Simulation summary

With HSE06 ΔSCF on r2SCAN+rVV10 geometries, we obtain for an I atom (bonded to 3 Zn of the surface) of reacted SiH2I2 (split into H2ISi (on O) and I (on Zn)) on clean a-InGaZnO₄ slab (coverage 0.86 × 10¹⁴ cm⁻²) (remark: its lab check passed, but had no case like this; one small patch, and a learned potential made the glass; other products may be lower) a core-level I 3d5/2 binding energy (from the vacuum level of the adsorbate-free surface, calibrated to one measured line) of 626.67 eV.
Calculations on an O atom (neighbours Ga at 1.85 Å (which has 4 O), Ga at 1.91 Å (4 O), Ga at 1.91 Å (4 O)) in a-InGaO (In:Ga = 1:1) (defect-free quenched configuration #2, spectral broadening 1 eV, measured ZnO peak used as the energy calibration standard) with r2SCAN with half a core hole (remark: not checked against measurements; a learned potential made the glass) yield a peak cross-section of the O K-edge absorption (1st of 2 peaks) of 1.54 Mb and a peak cross-section of the O K-edge absorption (2nd of 2 peaks) of 0.51 Mb.
Calculations on Ni substituting for W at the Σ7 (321)[-111] symmetric tilt grain boundary in bcc W (one Ni atom per 0.38 nm² of boundary, pulled along its normal at 0 K with the lateral lattice held, 60-site bicrystal 5.5 Å across at its narrowest with boundaries 13 Å apart, strain counted from the clean bicrystal's length, tension positive) with PBEsol yield a normal stress (at 0% strain) of 7.0 GPa, a normal stress (at 3% strain) of 17.5 GPa, a normal stress (at 6% strain) of 25.8 GPa, a normal stress (at 9% strain) of 31.9 GPa and a normal stress (at 9.75% strain) of 33.0 GPa.
With RPBE on rescaled rev-vdW-DF2 geometries, we obtain for Ag substituting for one Rh atom at a depth of 4.3 Å in Rh(111) (remark: the same calculation in rev-vdW-DF2 missed its lab check on pure metals) a substitution energy (Ag taken from solid Ag, Rh returned to solid Rh) of 1.21 eV.
Calculations on a Cl atom occupying an As lattice site in zincblende gallium arsenide (charge 0, atom: Cl with 4 Ga at 2.41 to 2.98 Å, part of the defect) with r2SCAN ΔSCF (remark: such values missed their lab check, which had only other elements; one k-point can split like atoms by about 0.3 eV) yield a core-level Cl 2p binding-energy shift (relative to Cl on As's site at charge +2) of -0.91 eV, an initial-state part of the Cl 2p shift (relative to Cl on As's site at charge +2) of -1.08 eV and a final-state (screening) part of the Cl 2p shift (relative to Cl on As's site at charge +2) of 0.17 eV.
Calculations on the reaction Si-H* + GaMe3 → Si-GaMe2* + CH4 (ligand exchange on a hydrogen-ended surface) on (2×1)-reconstructed Si₀.₅Ge₀.₅(100) surface with each dimer atom capped by a single hydrogen atom (1.22 nm² supercell) with transition-state theory on HSE06-D3(BJ)//r2SCAN+rVV10 (remark: not checked against measurements; one random arrangement of the alloy) yield a log10 of the rate of crossing the barrier in s⁻¹ (from the gas at 1 Torr, per free site, 100 °C) of -7.4, a log10 of the rate of crossing the barrier in s⁻¹ (from the gas at 1 Torr, per free site, 200 °C) of -5.8, a log10 of the rate of crossing the barrier in s⁻¹ (from the gas at 1 Torr, per free site, 300 °C) of -4.8, a log10 of the rate of crossing the barrier in s⁻¹ (from the gas at 1 Torr, per free site, 400 °C) of -4.0, a log10 of the rate constant of crossing the barrier in s⁻¹ (from the adsorbed state, 100 °C) of -2.4 and a log10 of the rate constant of crossing the barrier in s⁻¹ (from the adsorbed state, 200 °C) of 0.7.
Calculations on gaseous Ni(hfac)2 (hfac: hexafluoroacetylacetonato) with r2SCAN-D4//PBE0-D3(BJ) (remark: a ground state's spin is unsure) yield an energy of the broken-symmetry singlet relative to the triplet of -15.6 kJ/mol.
With r2SCAN with semicore states, we obtain for an O atom (bonded to 1 Ga and 3 Zn at 1.87 to 2.47 Å) in a-InGaZnO (In:Ga:Zn = 2:1:2) (non-defective cell, melt-quench realization 1) (remark: such values missed their lab check; a learned potential made the glass) a quadrupole coupling C_Q of ¹⁷O of 2.66 MHz.
With transition-state theory on r2SCAN+rVV10, we obtain for the reaction O-H* + HfCl4 → O-HfCl3* + HCl at a full inhibitor layer of aniline (bound by aniline + OH* → C6H6N* + H2O; 2.7 per nm²), less one molecule per cell, on amorphous TiO₂ surface bearing 4.1 OH groups per nm² (1.46 nm² periodic slab, gas held at 10 Pa) (remark: not checked against measurements; one patch of a glass that a learned potential made; with estimated vibrations) a Arrhenius activation energy of the reaction from the adsorbed state (250 °C) of 0.87 eV, a log10 of the prefactor of the reaction from the adsorbed state in s⁻¹ (250 °C) of 13.1, a log10 of the rate constant of the reaction from the adsorbed state in s⁻¹ (250 °C) of 4.7, a log10 of the reverse rate constant in s⁻¹ (250 °C) of 12.8, a Arrhenius activation energy of desorption of the gaseous product (250 °C) of 0.32 eV and a log10 of the prefactor of desorption of the gaseous product in s⁻¹ (250 °C) of 15.8.
Calculations on the formation of the WCl₄(OH₂)⁺/Cl⁻ ion pair in electron collisions with free WCl₅(OH₂) molecules with ωB97M-V//ωB97X-D3(BJ) (remark: not checked against measurements) yield a thermochemical threshold energy at 0 K of 6.80 eV.
Calculations on an O atom (bonded to 2 In and 1 Ga; 3.40 Å from the defect) at an O vacancy holding two H (charge 0; as two H on metals; the missing O was bonded to 1 In and 3 Ga; nearest metals Ga at 2.1 Å, Ga at 2.1 Å, In at 2.3 Å, Ga at 2.8 Å and In at 3.5 Å) in amorphous In-Ga oxide (In:Ga = 1:5) with r2SCAN (remark: not checked against measurements; a learned potential made the glass; with the core hole its sign may differ) yield an initial-state O 1s binding-energy shift (relative to its element's mean in the defect-free film) of -0.26 eV and an initial-state O 1s binding-energy shift (relative to the same atom without the defect) of 0.05 eV.
With r2SCAN, we obtain for a F atom occupying an O lattice site in monoclinic hafnium oxide (charge +1, at a 3-fold site of O, C1 symmetry, atom: the defect's F, with 3 Hf and 2 O as neighbours) an on-site force constant (stiffest axis, with all other atoms held) of 15.4 eV/Å², an on-site force constant (middle axis, with all other atoms held) of 8.63 eV/Å² and an on-site force constant (softest axis, with all other atoms held) of 3.07 eV/Å².